Formula  Symmetry  Case  Method  Remark  Result  lab value
monoclinic In3Ga5N8  Pm  neutral Ga monovacancy (site 4 of 5), 32-atom cell  HSE06  doubtful: the moment doesn't fit the electron count, so bands are partly filled on this k-mesh  calculated maximum bandgap in the neighbourhood of the Fermi energy 0.225 eV; calculated E_LUMO − E_HOMO 0.000 eV; total spin moment per cell 2 μB; largest single-site spin moment (m_max) 0.581 μB  -
monoclinic InGa4As2Sb3  Cm  -  HSE06  -  calculated maximum bandgap in the neighbourhood of the Fermi energy 0.415 eV; calculated E_LUMO − E_HOMO 0.415 eV  -
hexagonal lutetium trihydride  -  neutral H monovacancy (next to 6 H and 3 Lu), 24-atom cell  r2SCAN  doubtful: the cell isn't fully relaxed  calculated maximum bandgap in the neighbourhood of the Fermi energy 1.059 eV; calculated E_LUMO − E_HOMO 0.000 eV  -
tetragonal Al2SiTe  I-42d  -  TASK  -  calculated maximum bandgap in the neighbourhood of the Fermi energy 1.776 eV; calculated E_LUMO − E_HOMO 1.776 eV  -
orthorhombic germanium(IV) sulfide  Fdd2  Mn dopant on a Ge site (site 1 of 2), 1 in 12  r2SCAN  -  calculated maximum bandgap in the neighbourhood of the Fermi energy 0.736 eV; calculated E_LUMO − E_HOMO 0.736 eV  undoped GeS2 (phase not stated): band gap 3.4 eV
Ge2SSe  -  nanosheet  EV93  -  calculated maximum bandgap in the neighbourhood of the Fermi energy 1.286 eV; calculated E_LUMO − E_HOMO 1.286 eV  -
monoclinic silicon pyrophosphate  P2_1/c  neutral O monovacancy (site 3 of 4), 40-atom cell  HSE06  -  calculated maximum bandgap in the neighbourhood of the Fermi energy 5.820 eV; calculated E_LUMO − E_HOMO 5.820 eV  -
rhombohedral MgAl10O16  R3m  -  r2SCANh  -  calculated maximum bandgap in the neighbourhood of the Fermi energy 6.464 eV; calculated E_LUMO − E_HOMO 6.464 eV  -
CaNiO3  R-3c  -  HSE06  -  calculated maximum bandgap in the neighbourhood of the Fermi energy 0.407 eV; calculated E_LUMO − E_HOMO 0.407 eV  -
cubic Y2MnSe4  Fd-3m  -  HSE06  -  calculated maximum bandgap in the neighbourhood of the Fermi energy 1.618 eV; calculated E_LUMO − E_HOMO 1.618 eV; largest single-site spin moment (m_max) 4.576 μB  -
trigonal Cd2Zn2SeTe3  P3m1  -  HSE06  -  calculated maximum bandgap in the neighbourhood of the Fermi energy 1.063 eV; calculated E_LUMO − E_HOMO 1.063 eV  -
trigonal In3AlP2As2  P3m1  neutral native Al interstitial, 32-atom cell  HSE06  -  calculated maximum bandgap in the neighbourhood of the Fermi energy 0.318 eV; calculated E_LUMO − E_HOMO 0.000 eV  -
rhombohedral HfSeH2  R-3m  neutral Li interstitial defect, 32-atom cell  HSE06+D3(BJ)  -  calculated maximum bandgap in the neighbourhood of the Fermi energy 1.290 eV; calculated E_LUMO − E_HOMO 0.000 eV  -
Rh2O3(II)-type aluminum oxide  -  Hg dopant on an Al site, 1 in 16  DD-r2SCANH  -  calculated maximum bandgap in the neighbourhood of the Fermi energy 4.582 eV; calculated E_LUMO − E_HOMO 2.765 eV; total spin moment per cell 1 μB; largest single-site spin moment (m_max) 0.276 μB  undoped Al2O3 (corundum, R-3c): band gap 9.1 eV (300 K, normal-incidence specular reflectance)
orthorhombic Zn8S4Se3Te  Pmm2  -  HSE06  -  calculated maximum bandgap in the neighbourhood of the Fermi energy 1.857 eV; calculated E_LUMO − E_HOMO 1.857 eV  -
K2Mn3S4  P2/c  neutral S vacancy (site 2 of 2), 36-atom cell  r2SCAN  not the ground state  calculated maximum bandgap in the neighbourhood of the Fermi energy 0.775 eV; calculated E_LUMO − E_HOMO 0.775 eV  -